{"formula": "Pd7AlGe2", "sg": "I4/mmm", "case": "(100) surface, 4.0 Å film", "xc": "DFT (r2SCAN)", "E_surf [J/m2]": 1.40}